Computed values

We ran optB88-vdW on the (110) facet of HfZr₄Zn₅ (space group #123) (slab thickness = 9.3 Å) (remark: doubtful: it includes the strain energy of another functional's geometry) and found that its E_surf is 1.80 J m-2.
When the (110) facet of NbCoCuIn (space group #216) (slab thickness = 4.3 Å) is calculated with SCAN+rVV10 (remark: doubtful: it includes the strain energy of another functional's geometry), the E_surf is 1.91 J m-2.
When the (110) facet of Ir₂Sn₃ (space group #15) (slab thickness = 10.3 Å) is calculated with TM (remark: doubtful: it includes the strain energy of another functional's geometry), the E_surf is 1.42 J m-2.
We ran GGA-PBEsol on the (010) facet of Sn₂STe (space group #26) (slab thickness = 13.8 Å) (remark: doubtful: the cells may differ in a second way, such as a distortion that only some of them made, so their differences needn't come from the stated change) and found that its E_surf is 0.29 J m-2.
We ran r2SCAN+SOC on the (101̄0) facet of MgYAl (space group #189) (slab thickness = 6.3 Å) and found that its E_surf is 1.40 J m-2.
When the (101̄0) facet of Mo₃Co₃Al₂ (space group #155) (slab thickness = 6.0 Å) is calculated with HSE12s (remark: doubtful: it includes the strain energy of another functional's geometry), the E_surf is 2.41 J m-2.
We ran SevenNet-0 (machine-learned potential) on the (010) facet of MgHgZnTe₃ (space group #8) (slab thickness = 6.7 Å) and found that its E_surf is 0.22 J m-2.
We ran r2SCAN+rVV10+SOC on the (10-10) surface of Pb2CdSe3 (space group P-3m1) (14.6 Å film) (remark: doubtful: it includes the strain energy of another functional's geometry) and found that its E_surf is 0.52 J m-2.
We ran r2SCAN meta-GGA on the (001) facet of orthorhombic calcium zirconium oxide (space group #62) (slab thickness = 8.3 Å) and found that its E_surf is 1.35 J m-2.
We ran r2SCAN meta-GGA on the (100) surface of LiBaGaP2 (space group C2/m) (16.2 Å film) and found that its E_surf is 0.96 J m-2.
When the (100) facet of TaMo₃ (space group #12) (slab thickness = 6.3 Å) is calculated with PET-MAD-S 1.6 (machine-learned potential), the E_surf is 3.42 J m-2.
When the (0001) facet of NpI₃ (neptunium triiodide) (space group #176) (slab thickness = 9.1 Å) is calculated with PET-OMat-S (machine-learned potential) (remark: not the ground state), the E_surf is 0.06 J m-2.